Computed values

DFT-HSE06 predicts that the Mg-W-Pt compound MgWPt2 [P4/mmm, tetragonal] has a density of states within about 0.4 eV of the Fermi level of 0.398 states/eV per atom.
HSEsol predicts that the (1 1 0) face of Sc-Ni-Al compound Sc2NiAl [P4/mmm, tetragonal] (11.3-Å-thick slab) has a computed band gap of 0.00 eV.
vdW-DF-cx predicts that the (10-10) surface of Sc3RhAl3Si2 [P-62m] (5.7 Å film) (remark: doubtful: it includes the strain energy of another functional's geometry) has a surface energy of 1.86 J/m2.
v2-sregTM predicts that In4S3Se3 [Cm, monoclinic] has a computed widest gap near the Fermi level of 1.050 eV and a computed gap between filled and empty levels of 1.050 eV.
DFT-r2SCAN predicts that the Hf-Zr-In compound HfZr6In [P-6m2, hexagonal] has a density of states within about 0.4 eV of the Fermi level of 0.892 states/eV per atom.
MACE-MPA-0 (machine-learned potential) gives TiFeSi (titanium iron silicide) [Pnma, orthorhombic] a shear modulus (Hill average) of 77.86 GPa, a Young's modulus (Hill average) of 201.7 GPa, a Poisson's ratio (Hill average) of 0.295, a longitudinal speed of sound in a polycrystal of 6.973 km/s, a transverse speed of sound in a polycrystal of 3.759 km/s and an elastic Debye temperature of 528.1 K.
PET-OMAD-S (machine-learned potential) predicts that a neutral As-on-P antisite in In2AlPAs2 [I-4m2] (30-atom cell, from the pure elements) has a defect formation energy of 0.04 eV.
HSE12s gives the Co-Ru-Ni-Cu compound CoRuNi4Cu6 [Cm, monoclinic] a computed band gap of 0.00 eV.